Computed values

Compound & Symmetry & Theory & Remark & Formation energy per atom [eV per atom] \\
\hline
Al3As2In2Sb3 & R3m & r2SCAN+D4 & doubtful: it includes the strain energy of another functional's geometry & -0.3 \\